DFT results

Calculations on Co1 Rh1 Sn1 Zn1 [F-43m, cubic] with HSE06 (remark: doubtful: it includes the strain energy of another functional's geometry) yield an energy of formation of -0.4 eV/atom.
With WC, we obtain for Hg1 Se4 Si1 Tl2 [I-42m, tetragonal] (remark: doubtful: it includes the strain energy of another functional's geometry) an energy of formation of -0.4 eV/atom.
With HSE06, we obtain for VCr8 [I4/mmm] (remark: doubtful: it includes the strain energy of another functional's geometry) an energy of formation of 0.9 eV/atom.
Calculations on GeSc2Te4 [I-4m2] with PET-OMat-S (machine-learned potential) yield an energy of formation of -0.8 eV/atom.
With PBEsol, we obtain for Bi1 K8 Na4 P2 Sb1 [Imm2, orthorhombic] an energy of formation of -0.3 eV/atom.
With HSE06, we obtain for Nb3 Ti4 [I4/mmm, tetragonal] (remark: doubtful: it includes the strain energy of another functional's geometry) an energy of formation of 0.1 eV/atom.
With PBEsol, we obtain for Nb4 Ru1 [C2/m, monoclinic] an energy of formation of -0.1 eV/atom.
Calculations on CsCN5O2 [Cc] with LDA (remark: doubtful: it includes the strain energy of another functional's geometry) yield an energy of formation of -0.6 eV/atom.
Calculations on CoRuNiGa3 [I4/mmm] with PET-OMat-S (machine-learned potential) yield an energy of formation of -0.3 eV/atom.
With OFR2, we obtain for As1 B5 P2 Sb2 [Imm2, orthorhombic] (remark: doubtful: it includes the strain energy of another functional's geometry) an energy of formation of 0.0 eV/atom.
Calculations on Ag2 Al2 Ba1 [I4/mmm, tetragonal] with r2SCAN yield an energy of formation of -0.2 eV/atom.
With HSE06, we obtain for Ba2 Ca1 Ga2 P4 [C2/m, monoclinic] an energy of formation of -1.0 eV/atom.
With HSE06, we obtain for Nb3 Pt2 Ta2 Ti1 [C2, monoclinic] (remark: doubtful: it includes the strain energy of another functional's geometry) an energy of formation of -0.6 eV/atom.
With PBEsol, we obtain for La2Pd2AlGa3Ge2 [C2] (remark: doubtful: it relaxed to a cell whose proportions differ from the given one's by over 8%) an energy of formation of -0.7 eV/atom.
Calculations on Br3 Rb2 Tl1 [Immm, orthorhombic] with LDA (remark: doubtful: it includes the strain energy of another functional's geometry) yield an energy of formation of -1.6 eV/atom.
Calculations on Ba5 I6 S3 Sr1 [Cm, monoclinic] with rVV10 yield an energy of formation of -2.2 eV/atom.